Calculations on N2O adsorbed on a free monolayer of h-BN (coverage 0.74 per nm², intact) with r²SCAN+rVV10 yield a shortest nonbonded distance from adsorbate O to surface B of 3.16 Å, a largest change in N-O bond length on adsorption of 0.001 Å and a largest change in N-N bond length on adsorption of 0.000 Å.